Sc5Bi4Te (I4/m), (100) surface, 9.3 Å film
functional: HISS
near-Fermi-level density of states (DOS, window half-width ≈ 0.2 eV): 0.311 states/eV per atom

MgPb4Se5 (C2/m)
functional: optB88-vdW
remark: doubtful: it includes the strain energy of another functional's geometry
formation energy: -0.78 eV per atom

CaAg2SnS4 (I-42m)
functional: MACE-MPA-0+D3(BJ) (machine-learned potential)
remark: doubtful: it relaxed to a cell whose proportions differ from the given one's by over 8%
single-crystal elastic constant C44: 12.68 GPa
Poisson's ratio (Voigt–Reuss–Hill average): 0.414

orthorhombic Mn5PtC2 (Immm, No. 71)
functional: DFT-PBEsol
near-Fermi-level density of states (DOS, window half-width ≈ 0.4 eV): 1.060 states/eV per atom
spin polarisation near the Fermi level: 13.44 %
maximum site-projected spin moment: 1.249 Bohr magnetons